First-principles data

[r²SCAN] V7Fe17Ga8 (space group I4mm): highest magnetic moment on any atom = 2.52 μ_B, magnetisation μ_0M = 0.06 T, magnitude of the spin polarisation P at the Fermi energy = 6 %
[r²SCAN] Sc8Zn3B12 (space group #44) (remark: the magnetic order is undecided): highest magnetic moment on any atom = 0.13 μ_B, magnetisation μ_0M = 0.01 T, magnitude of the spin polarisation P at the Fermi energy = 4 %, energy change from FM to the most stable non-FM ordering = 2 meV per magnetic atom
[r²SCAN] LiMgPdSn-type VMnCoAl: magnetic moment per atom = 0.0 Bohr magnetons per atom
[r2SCAN's bands fitted to HSE06's (with spin-orbit coupling)] GaGeSbO6 (space group P42nm), temperature: 300, bands: hse06, carriers: electrons, doping: 19: E_CBM − E_VBM of the bands used (HSE06+SOC) = 3.27 eV
[r²SCAN] CoNi2Ga2Ge (space group Ama2): modulus of rigidity = 91 GPa, elastic modulus = 229 GPa
[r²SCAN] GaVO4 (space group F-43m): ρ_calc = 2.30 g/cm^3, cohesive energy (E_coh) = 5.43 eV atom⁻¹
[r²SCAN] Ti2WAl (space group P4/mmm): modulus of rigidity = 80 GPa, elastic modulus = 204 GPa
[HSE] AgInSeS (space group #24): formation energy = -0.6 eV atom⁻¹
[Boltzmann equation in PET-MAD, on a structure that the potential relaxed and DFT didn't] KGeB3 (space group #58), temperature: 300: coherence (tunnelling) conductivity normalised to total κ_L at 300 K (BTE, MLIP force constants) = 1.51 %, four-phonon scattering fraction for heat-carrying phonons at 300 K (BTE, MLIP) = 2.4 %, phonon MFP at 50% of cumulative κ_L at 300 K from the Boltzmann transport equation with an MLIP = 92.0 nm, BTE-calculated a-axis lattice thermal conductivity κ_L at T = 300 K using a machine learning potential (MLP) = 9.93 W/m-K, κ_L along b at 300 K (BTE, MLIP) = 10.32 W/m-K, lattice contribution to the c-axis thermal conductivity at 300 K from Boltzmann transport theory with a machine learning potential (MLP) = 12.24 W/m-K
[r2SCAN+rVV10] Re2Os(20-21) slab (space group #194): workfunction = 5.1 eV
[r²SCAN] LiMgGa(0 0 1) slab (space group #62): workfunction = 2.7 eV
[r²SCAN] Dy2YPbB (space group #123) (remark: 4f moments left out): magnetic moment per atom = 0.0 Bohr magnetons per atom
[HSE] MoBO3 (space group #167): highest magnetic moment on any atom = 1.77 μ_B, magnetisation μ_0M = 0.00 T, energy change from FM to the most stable non-FM ordering = -27 meV per magnetic atom
[DD-RSH-CAM] BeB4S7 (space group C2): calculated electronic band gap = 3.4 eV
[r²SCAN] Ni2SiO6 (space group #162): compression modulus = 283 GPa
[r²SCAN] Ba2La2MgTi3O12 (space group R-3m): ρ_calc = 6.09 g/cm^3, signed distance to the hull of all other phases (positive above) = 23 meV per atom, cohesive energy (E_coh) = 6.55 eV atom⁻¹
[r²SCAN] RuCu7H6 (space group #225): magnetic moment per atom = 0.0 Bohr magnetons per atom
[PBE0, of the electrons alone, at long wavelengths] SrAcGaTiO6 (space group #131): optical birefringence = 0.006, index of refraction = 2.110
[r2SCAN+rVV10] LiZr4S7 (space group R3m): modulus of rigidity = 29 GPa, elastic modulus = 73 GPa
[r2SCAN+U] Cr(IO3)(SeO3) (space group P3): highest longitudinal piezoelectric stress constant = 1.29 C/m², highest longitudinal piezoelectric charge constant = 35.1 pC/N, max. piezoelectric shear coefficient d_shear = 30.1 pC/N, d_h = 25.1 pC/N, minimum principal strain per unit electric field along the polar axis = -5.0 pC/N, max. clamped-film piezoelectric constant e31,f = 0.42 C/m²
[r2SCAN+U] CsVO2 (space group #122): formation energy = -2.1 eV atom⁻¹
[r2SCAN+U] Pb2FeNbO6 (space group #146): mean atomic volume = 13 A^3/atom
[HSE06+D3] TeSeO4 (space group #86): formation energy = -0.8 eV atom⁻¹
[r²SCAN] TlGe2PTe4 (space group #160): ρ_calc = 6.42 g/cm^3, signed distance to the hull of all other phases (positive above) = 122 meV per atom, cohesive energy (E_coh) = 2.79 eV atom⁻¹
[GGA-PBEsol] Mo4N3H (space group #194): mean atomic volume = 9 A^3/atom
[HSE] GdAu3O6 (space group #148): calculated electronic band gap = 2.8 eV
[Boltzmann equation in the hybrid HSE06] GeSi3C4 (space group #121), temperature: 300: direction-averaged lattice thermal conductivity κ_lat at 300 K from the HSE06 phonon BTE = 194.77 W/m-K, LTC in the most thermally resistive direction at 300 K from the phonon Boltzmann equation at the HSE06 level = 191.34 W/m-K, max-to-min anisotropy ratio of the phonon thermal conductivity at 300 K from HSE06 BTE calculations = 1.03, mode-averaged relative phonon linewidth ⟨Γ/ω⟩ (HSE06 + BTE, 300 K) = 0.16 %, κ_C/(κ_P + κ_C) at 300 K (phonon BTE, HSE06) = 0.05 %
[HSE] Mo4SiO8 (space group #216): calculated electronic band gap = 1.8 eV
[r²SCAN] BP3O6N2 (space group #5): modulus of rigidity = 62 GPa, elastic modulus = 138 GPa
[linear response in r2SCAN] ScGeTe (space group P4/nmm): λ = 0.73
[PBEsol, with HSE06's band energies] AgAl3Sb2Te2 (space group #115), carriers: holes: percentage of hole resistivity due to acoustic phonon scattering (rounded to the nearest 5%) = 5 %, density of states effective mass m*_d of holes from HSE06 bands = 0.36 m₀
[r2SCAN+rVV10] W4Te2Se3S3 (space group #160): magnetic moment per atom = 0.0 Bohr magnetons per atom